Computed values

r2SCAN+rVV10 gives N2O adsorbed on fluorinated wurtzite ZnO(10-10), with 11.9 F per nm² (coverage 0.75 per nm², intact) (remark: the surface is metastable, as it has a lower form) a d_min(O_ads···Zn_surf), nonbonded of 2.66 Å, a largest N-O bond length change upon adsorption of 0.009 Å and a largest Δr(N–N) upon adsorption of -0.006 Å.